| Compound | Case | Method | Remark | Arrhenius activation energy of molecular desorption (400 °C) [eV] | Log10 of the prefactor of molecular desorption in s⁻¹ (400 °C) | Log10 of the rate constant of molecular desorption in s⁻¹ (250 °C) | Log10 of the rate constant of molecular desorption in s⁻¹ (400 °C) | Log10 of the rate constant of molecular desorption in s⁻¹ (550 °C) |
|---|---|---|---|---|---|---|---|---|
| hydroxylated monoclinic HfO2(-111) slab with a terminal OH density of 2.3 nm⁻² and a bridging OH density of 2.3 nm⁻² | MoO2Cl2 adsorbed on a full inhibitor layer of butanethiol (bound by BuSH + OH* → C4H9S* + H2O; 3.8 per nm²), less one molecule per cell,, lateral cell area: 1.31 nm² | transition-state theory on r2SCAN+rVV10 | not checked against measurements; with estimated vibrations | 1.82 | 17.1 | -0.5 | 3.4 | 5.9 |